With GGA-PBEsol, we obtain for AlCuHg$_{2}$S$_{4}$ (I$\bar{4}$2m, No. 121) (on the lattice of CuHg2AlSe4) (remark: without LO-TO splitting) a top optical phonon of 323 cm⁻¹.

Calculations on AlBP2 (R3m) (at 4 GPa) with r²SCAN yield a volume of 15.5 Å³ per atom.